ωB97X-D3(BJ) run on gaseous IrCp(CO)(PF3)⁺, doublet, cation of: carbonyl(cyclopentadienyl)(trifluorophosphine)iridium finished: Hirshfeld charge on the Ir atom = 0.15 e, Hirshfeld charge on the cyclopentadienyl ligand = 0.45 e, Hirshfeld charge on the carbonyl ligand = 0.14 e, Hirshfeld charge on the trifluorophosphine ligand = 0.26 e, Hirshfeld spin population on the Ir atom = 0.57, Hirshfeld spin population on the cyclopentadienyl ligand = 0.27
ωB97X-D3(BJ) run on gaseous IrCp(OH2), name: aqua(cyclopentadienyl)iridium (remark: a ground state's spin is unsure) finished: Hirshfeld charge on the Ir atom = -0.11 e, Hirshfeld charge on the cyclopentadienyl ligand = -0.12 e, Hirshfeld charge on the aqua ligand = 0.23 e, Hirshfeld spin population on the Ir atom = 1.56, Hirshfeld spin population on the cyclopentadienyl ligand = 0.38, Hirshfeld spin population on the aqua ligand = 0.06
ωB97X-D3(BJ) run on gaseous IrF2⁻, triplet, anion of: iridium difluoride finished: Hirshfeld charge on the Ir atom = -0.32 e, Hirshfeld charge on each F atom = -0.34 e, Hirshfeld spin population on the Ir atom = 1.72, Hirshfeld spin population on each F atom = 0.14
ωB97X-D3(BJ) run on gaseous Ir(EtCp)(CO)⁻, doublet, anion of: carbonyl(ethylcyclopentadienyl)iridium finished: Hirshfeld charge on the Ir atom = -0.14 e, Hirshfeld charge on the ethylcyclopentadienyl ligand = -0.48 e, Hirshfeld charge on the carbonyl ligand = -0.39 e, Hirshfeld spin population on the Ir atom = 0.69, Hirshfeld spin population on the ethylcyclopentadienyl ligand = 0.15, Hirshfeld spin population on the carbonyl ligand = 0.15
ωB97X-D3(BJ) run on gaseous IrCp(NMe3)⁻, doublet, rearranged, anion of: (cyclopentadienyl)(trimethylamine)iridium finished: Hirshfeld charge on the Ir atom = -0.25 e, Hirshfeld spin population on the Ir atom = 0.91
ωB97X-D3(BJ) run on gaseous IrF6⁺, triplet, cation of: iridium hexafluoride finished: Hirshfeld charge on the Ir atom = 1.07 e, least positive Hirshfeld charge on one F atom = -0.04 e, most positive Hirshfeld charge on one F atom = 0.00 e, Hirshfeld spin population on the Ir atom = 1.12, lowest Hirshfeld spin population on one F atom = 0.08, highest Hirshfeld spin population on one F atom = 0.28
ωB97X-D3(BJ) run on gaseous IrCp(CO)(CNMe)⁺, doublet, cation of: carbonyl(cyclopentadienyl)(methyl isocyanide)iridium finished: Hirshfeld charge on the Ir atom = 0.19 e, Hirshfeld charge on the cyclopentadienyl ligand = 0.38 e, Hirshfeld charge on the carbonyl ligand = 0.11 e, Hirshfeld charge on the methyl isocyanide ligand = 0.33 e, Hirshfeld spin population on the Ir atom = 0.55, Hirshfeld spin population on the cyclopentadienyl ligand = 0.27
ωB97X-D3(BJ) run on gaseous IrCp(NMe3)⁺, doublet, rearranged, cation of: (cyclopentadienyl)(trimethylamine)iridium finished: Hirshfeld charge on the Ir atom = 0.17 e, Hirshfeld spin population on the Ir atom = 0.66
ωB97X-D3(BJ) run on gaseous Ir(hfac)(CO)⁻, doublet, anion of: carbonyl(hexafluoroacetylacetonato)iridium finished: Hirshfeld charge on the Ir atom = -0.14 e, Hirshfeld charge on the hexafluoroacetylacetonato ligand = -0.57 e, Hirshfeld charge on the carbonyl ligand = -0.29 e, Hirshfeld spin population on the Ir atom = 0.96, Hirshfeld spin population on the hexafluoroacetylacetonato ligand = 0.05, Hirshfeld spin population on the carbonyl ligand = -0.02
ωB97X-D3(BJ) run on gaseous Ir(PH3)⁺, triplet, cation of: (phosphine)iridium finished: Hirshfeld charge on the Ir atom = 0.50 e, Hirshfeld charge on the phosphine ligand = 0.50 e, Hirshfeld spin population on the Ir atom = 1.95, Hirshfeld spin population on the phosphine ligand = 0.05
ωB97X-D3(BJ) run on gaseous Ir(SiH3)(CO)2⁺, doublet, cation of: dicarbonyl(silyl)iridium finished: Hirshfeld charge on the Ir atom = 0.34 e, Hirshfeld charge on the silyl ligand = 0.21 e, Hirshfeld charge on each carbonyl ligand = 0.22 e, Hirshfeld spin population on the Ir atom = 0.98, Hirshfeld spin population on the silyl ligand = 0.00, Hirshfeld spin population on each carbonyl ligand = 0.01
ωB97X-D3(BJ) run on gaseous IrH(CO)⁻, doublet, anion of: carbonylhydridoiridium finished: Hirshfeld charge on the Ir atom = -0.40 e, Hirshfeld charge on the H atom = -0.25 e, Hirshfeld charge on the carbonyl ligand = -0.35 e, Hirshfeld spin population on the Ir atom = 1.06, Hirshfeld spin population on the H atom = 0.00, Hirshfeld spin population on the carbonyl ligand = -0.07
ωB97X-D3(BJ) run on gaseous IrCl2⁻, triplet, anion of: iridium dichloride finished: Hirshfeld charge on the Ir atom = -0.23 e, Hirshfeld charge on each Cl atom = -0.39 e, Hirshfeld spin population on the Ir atom = 1.76, Hirshfeld spin population on each Cl atom = 0.12
ωB97X-D3(BJ) run on gaseous IrH(PF3)3⁻, doublet, anion of: hydridotris(trifluorophosphine)iridium finished: Hirshfeld charge on the Ir atom = -0.31 e, Hirshfeld charge on the H atom = -0.06 e, Hirshfeld charge on each trifluorophosphine ligand = -0.21 e, Hirshfeld spin population on the Ir atom = 0.50, Hirshfeld spin population on the H atom = 0.08, Hirshfeld spin population on each trifluorophosphine ligand = 0.14
ωB97X-D3(BJ) run on gaseous Ir(EtCp)⁺, doublet, cation of: (ethylcyclopentadienyl)iridium finished: Hirshfeld charge on the Ir atom = 0.44 e, Hirshfeld charge on the ethylcyclopentadienyl ligand = 0.56 e, Hirshfeld spin population on the Ir atom = 0.76, Hirshfeld spin population on the ethylcyclopentadienyl ligand = 0.24
ωB97X-D3(BJ) run on gaseous IrF4⁺, triplet, cation of: iridium tetrafluoride (remark: a ground state's spin is unsure) finished: Hirshfeld charge on the Ir atom = 1.00 e, Hirshfeld charge on each F atom = 0.00 e, Hirshfeld spin population on the Ir atom = 1.35, Hirshfeld spin population on each F atom = 0.16
ωB97X-D3(BJ) run on gaseous IrCl2(OH), name: dichloro(hydroxo)iridium (remark: a ground state's spin is unsure) finished: Hirshfeld charge on the Ir atom = 0.27 e, Hirshfeld charge on each Cl atom = -0.12 e, Hirshfeld charge on the hydroxo ligand = -0.03 e
ωB97X-D3(BJ) run on gaseous Ir(iPr-amd), name: (N,N'-diisopropylacetamidinato)iridium finished: Hirshfeld charge on the Ir atom = -0.06 e, Hirshfeld charge on the N,N'-diisopropylacetamidinato ligand = 0.06 e
ωB97X-D3(BJ) run on gaseous Ir(C5Me5)(CO), name: carbonyl(pentamethylcyclopentadienyl)iridium (remark: a ground state's spin is unsure) finished: Hirshfeld charge on the Ir atom = 0.00 e, Hirshfeld charge on the pentamethylcyclopentadienyl ligand = 0.10 e, Hirshfeld charge on the carbonyl ligand = -0.10 e, Hirshfeld spin population on the Ir atom = 1.31, Hirshfeld spin population on the pentamethylcyclopentadienyl ligand = 0.45, Hirshfeld spin population on the carbonyl ligand = 0.24
ωB97X-D3(BJ) run on gaseous Ir(thd)(CO), name: carbonyl(2,2,6,6-tetramethyl-3,5-heptanedionato)iridium finished: Hirshfeld charge on the Ir atom = 0.11 e, Hirshfeld charge on the 2,2,6,6-tetramethyl-3,5-heptanedionato ligand = -0.04 e, Hirshfeld charge on the carbonyl ligand = -0.07 e
ωB97X-D3(BJ) run on gaseous IrCp(CO)2⁻, doublet, anion of: dicarbonyl(cyclopentadienyl)iridium finished: Hirshfeld charge on the Ir atom = 0.00 e, Hirshfeld charge on the cyclopentadienyl ligand = -0.46 e, least positive Hirshfeld charge on one carbonyl ligand = -0.28 e, most positive Hirshfeld charge on one carbonyl ligand = -0.26 e, Hirshfeld spin population on the Ir atom = 0.36, Hirshfeld spin population on the cyclopentadienyl ligand = 0.23
ωB97X-D3(BJ) run on gaseous IrBr⁻, quartet, anion of: iridium monobromide (remark: a ground state's spin is unsure) finished: Hirshfeld charge on the Ir atom = -0.53 e, Hirshfeld charge on the Br atom = -0.47 e, Hirshfeld spin population on the Ir atom = 2.80, Hirshfeld spin population on the Br atom = 0.20
ωB97X-D3(BJ) run on gaseous IrFCl, name: chlorofluoroiridium finished: Hirshfeld charge on the Ir atom = 0.35 e, Hirshfeld charge on the F atom = -0.24 e, Hirshfeld charge on the Cl atom = -0.12 e, Hirshfeld spin population on the Ir atom = 2.48, Hirshfeld spin population on the F atom = 0.21, Hirshfeld spin population on the Cl atom = 0.31
ωB97X-D3(BJ) run on gaseous Ir(acac)(chd)⁺, doublet, cation of: (acetylacetonato)(1,3-cyclohexadiene)iridium finished: Hirshfeld charge on the Ir atom = 0.47 e, Hirshfeld charge on the acetylacetonato ligand = 0.08 e, Hirshfeld charge on the 1,3-cyclohexadiene ligand = 0.46 e, Hirshfeld spin population on the Ir atom = 0.95, Hirshfeld spin population on the acetylacetonato ligand = 0.04, Hirshfeld spin population on the 1,3-cyclohexadiene ligand = 0.01